Calculated properties

N in an interstitial position in NbAl3 (I4/mmm) (in equilibrium with N2 at 1 bar, compound phases excluded) was studied in r2SCAN (remark: not checked against measurements), where its log10 of the solubility in N atoms per host atom (100 °C) equals -14.2, its log10 of the solubility in N atoms per host atom (400 °C) equals -10.0 and its log10 of the solubility in N atoms per host atom (800 °C) equals -7.9.